Simulation summary

compound	symmetry	case	method	remark	result
wurtzite AlN	P63mc	Tc on Al's site, charge +1, spin 1/2, about Cs symmetry, nucleus: Al with 4 N at 1.86 to 1.95 Å, 2.93 Å from the atom with the most spin	r2SCAN on HSE06 geometries	the isotropic part lacks core polarization	isotropic ²⁷Al hyperfine coupling a 31.9 MHz; axial ²⁷Al hyperfine coupling b (A∥ = a + 2b) 2.39 MHz
gallium monophosphide (GaP)	-	Sn-for-P substitution, charge 0, spin 1/2, about C1 symmetry, nucleus: P with 4 Ga at 2.34 to 2.37 Å, 3.94 Å from the atom with the most spin	r2SCAN on HSE06 geometries	-	net spin on the atom (in its Voronoi cell) 0.048 electrons